Calculated properties

the reaction Mo((CH3)3CN)(N(CH3)2)2* → Mo((CH3)3CN)(N(CH3)2)* + N(CH3)2* on Si-terminated Mo5Si3(110) by harmonic transition-state theory on rev-vdW-DF2 (remark: this method missed its lab check on barriers; a ligand is bound by another atom than usual; the barrier may be too low, as DFT didn't follow the whole path) => 300 °C reverse rate constant per site at unit coverages, log10(k/s⁻¹) 1.0
reaction HCOOH* → HCO* + OH* on Mo(321) precovered with 1.2 PhEt per nm², 1.67 nm² cell, PhEt: ethylbenzene by harmonic transition-state theory on rev-vdW-DF2 (remark: this method missed its lab check on clean surfaces' barriers; any barrier to entering the layer is left out) => decadic logarithm of the reactive sticking coefficient at 300 °C in the absence of blocking by the layer 0.0
BaTiO3 (perovskite, 8 f.u. cell, 1 Sr in place of Ba, 1 Zr in place of Ti), single SQS, relaxed to zero stress by DFT (PBEsol) (remark: not checked against measurements) => total energy relative to the perovskite end members (0.875 BaTiO3 + 0.125 SrZrO3) 0.9 meV per formula unit
intermediate in the gas-phase ligand-exchange reaction Hf(CH3)2Cl2 + Al(CH3)3 → Hf(CH3)3Cl + Al(CH3)2Cl, singlet, not on the pathway, new bonds present alongside those to be cleaved by PW6B95-D3(BJ)//ωB97X-D3(BJ) (remark: not checked against measurements) => ΔH(298 K) relative to separated reactants -59.6 kJ mol⁻¹
amorphous InGaZnO4 with a surface OH density of 6.9 nm⁻², band of the symmetric C-H stretch of CH3 bonded to Si (the lower in wavenumber of 2 such; one mode per cell) at the reacting site after the step O-H* + O-SiMe2(NMe2)* → (O)2SiMe2* + HNMe2 (earlier: SiMe2(NMe2)2 binds at O-H and loses NMe2 as HNMe2), slab model with a cell area of 1.2 nm² by rev-vdW-DF2 (remark: not checked against measurements; one small patch, and a learned potential made the glass; the product may have lower forms) => surface-normal component of the infrared intensity per cell 1.2 km/mol
uncovered (0001) face of cobalt, surface Co atom (bonded to 9 Co, and to Cl and Mo of the adsorbate; 0.1 Å above the adsorbate-free surface's top heavy atom; one of 2 alike) beside the adsorbed product of the step MoCl3* → MoCl2* + Cl* (earlier: MoCl5 dissociates at its bond to Cl, then the fragment gives Cl to the face), 1.19 nm⁻² coverage by PBEsol ΔSCF on r²SCAN+rVV10 geometries (remark: its lab check passed, but had no case like this; its calibration, in a metal, may not carry over; the product may have lower forms; about the mean of a spin-split line) => Co 2p3/2 binding energy (referenced to the Fermi level, calibrated to one measured line) 778.19 eV
orthorhombic RhSi (rhodium monosilicide) [#62], sulfur hopping between interstitial positions, S kicks out Si and takes its lattice site en route by PBEsol on rescaled r²SCAN geometries (remark: not checked against measurements) => migration barrier for 3D diffusion without ZPE correction 1.16 eV, migration energy Em for three-dimensional diffusion including r2SCAN ZPE 1.13 eV
gaseous BF2(OH), name: difluoro(hydroxy)borane by G0W0@ωB97X-D3(BJ)//ωB97X-D3(BJ) => electron binding energy of occupied level 1, numbered downward from the highest with degenerate levels taken together 14.0 eV, electron binding energy of occupied level 2, numbered downward from the highest with degenerate levels taken together 14.8 eV, electron binding energy of occupied level 3, numbered downward from the highest with degenerate levels taken together 15.9 eV, electron binding energy of occupied level 4, numbered downward from the highest with degenerate levels taken together 16.2 eV, electron binding energy of occupied level 5, numbered downward from the highest with degenerate levels taken together 16.9 eV, electron binding energy of occupied level 6, numbered downward from the highest with degenerate levels taken together 17.9 eV
reaction CH2N* → HCN* + H* on Ru/Si-terminated CsCl-type RuSi(110) precovered with 14.4 Si per nm², periodic surface cell of 0.97 square nanometres by RPBE//rev-vdW-DF2 (remark: the surface itself rearranges) => reverse activation barrier from the separately adsorbed products 1.18 eV
a-Ga-Zn-O (cation ratio Ga:Zn = 2:1), O atom (bonded to 1 Ga and 2 Zn; 2.50 Å from the defect) at interstitial H (charge -1; as H on metal; nearest metals Ga at 1.7 Å, Zn at 1.8 Å, Ga at 2.2 Å, Zn at 3.0 Å and Ga at 3.1 Å) by HSE06 on r²SCAN geometries (remark: such values missed their lab check; a learned potential made the glass; usually not the lowest form at this charge; the sign means little, as η is near 1) => ¹⁷O NMR quadrupolar coupling parameter C_Q -5.06 MHz
intermediate of the gas-phase abstraction WO2Cl2 + GeH3 → WO2Cl + GeH3Cl, doublet, with both the old and the new bonds, off the path by PBE0-D3(BJ)//ωB97X-D3(BJ) (remark: not checked against measurements; strong spin-orbit coupling is left out) => ΔH(298 K) relative to separated reactants -18.7 kJ mol⁻¹
CHCC* → CH* + C2* on the Sc/Si-terminated ScSi(010) surface (lattice parameters c < a < b) by harmonic transition-state theory on RPBE//rev-vdW-DF2 => log10(k1/s⁻¹), forward step, T = 200 °C -2.7, log10(k1/s⁻¹), forward step, T = 300 °C -0.1, log10(k1/s⁻¹), forward step, T = 400 °C 1.8, 300 °C reverse rate constant per site at unit coverages, log10(k/s⁻¹) 2.4
amorphous indium gallium zinc oxide with an atomic ratio of In:Ga:Zn = 4:2:3, O atom (bonded to 2 In and 1 Ga; 2.55 Å from the defect) at an O vacancy holding one H (charge -1; as H on metal; the missing O was bonded to 2 In and 1 Ga; nearest metals In at 1.8 Å, In at 1.8 Å, Ga at 2.1 Å, In at 3.1 Å and Ga at 3.2 Å) by HSE06 on r²SCAN geometries (remark: such values missed their lab check; a learned potential made the glass; it may ionize in a larger cell; metals trap two of the electrons, and in HSE06 such forms are almost never as stable as charge +1) => ¹⁷O NMR quadrupolar coupling parameter C_Q 4.46 MHz
clean Cu(110) single-crystal surface, ordered monolayer of the phosphonic acid C10H6F17O3P (R-PO(OH)2 → RPO3H* + ½ H2, R = 1H,1H,2H,2H-perfluorodecyl), 3.72 molecules per square nanometre, with 2 in the computational cell by r²SCAN+rVV10 on rev-vdW-DF2 geometries (remark: not checked against measurements; a thicker slab binds a little more weakly) => grafting energy per molecule from the vapour onto the ungrafted surface (favourable when negative) -3.14 eV
AlN (P63mc) with C on 2.78% of the Al sites (1.3×10²¹ cm⁻³), periodic array of neutral dopants, at the undoped r2SCAN lattice, site symmetry m, no spin-orbit coupling by LAK on r²SCAN geometries (remark: not checked against measurements; one dopant per cell can't show mixed charge states) => number of itinerant carriers in the host bands per dopant 0.00
Pmc21 MgZnO2 doped with 1.3×10^21 cm^-3 Ge on Mg sites (6.25% substitution), ordered alloy, periodically repeated neutral dopants, lattice constants fixed at the undoped r2SCAN values, no SOC by LAK on r²SCAN geometries (remark: not checked against measurements) => conduction band velocity normalized to the undoped band's at the level one electron per dopant would reach (corrected for the dopant array's band folding) 0.88, fraction of spectral weight remaining in the unfolded conduction band at the one-electron-per-dopant filling level 80 %, Ge-projected weight of the conduction band at the EF expected for one electron per dopant 4.3 %, projection of the pristine host conduction band onto the atom the dopant replaces, at the Fermi energy assuming one electron per dopant 0.6 %